DFT results

At the r2SCAN+rVV10 level, C18H8N4O2 [#12] shows an oxygen electric field gradient (Vzz) of -17.8 ×10²¹ V/m², an EFG asymmetry parameter η at the O site of 0.19, an O quadrupolar coupling magnitude of 11.0 MHz, a highest pure quadrupole resonance frequency of oxygen of 3.29 MHz, a nitrogen electric field gradient (Vzz) of -10.4 ×10²¹ V/m² and an EFG asymmetry parameter η at the N site of 0.47.